DFT results

crystal & system & method & remark & result \\
\hline
bare Ru(0001) & surface Ru atom (bonded to 9 Ru, and to N of the adsorbate; 0.1 Å above the adsorbate-free surface's top heavy atom; one of 3 alike) beside the adsorbed product of the step Ti(NMe2)3* → Ti(NMe2)2* + NMe2* (earlier: Ti(NMe2)4 dissociates at its bond to NMe2), coverage 0.99 per nm² & RPBE ΔSCF on r²SCAN+rVV10 geometries & its lab check passed, but had no case like this; the product may have lower forms & BE(Ru 3d5/2) relative to the Fermi edge with single-line experimental calibration 279.84 eV; binding energy offset of the ruthenium 3d5/2 photoemission peak from the substrate's own peak -0.16 eV \\
clean (110)-oriented RuAl surface & surface Ru atom (bonded to 6 Al and 4 Ru, and to F of the adsorbate; level with the adsorbate-free surface's top heavy atom; one of 2 alike) beside reacted MoF6 (split into F5Mo (on Al and Ru) and F (on Al and Ru)), adsorbate coverage of 1.00 per nm² & r²SCAN ΔSCF on r²SCAN+rVV10 geometries & its lab check passed, but had no case like this; its calibration, in a metal, may not carry over; other products may be lower & BE(Ru 3d5/2) relative to the Fermi edge with single-line experimental calibration 278.52 eV \\